cesium copper iodide (CsCu2I3) (#63) by HSE -> theoretical band gap Eg 3.3 eV
ScAlN2 (R-3m) by GW (G₀W₀@PBE) -> theoretical band gap Eg 1.9 eV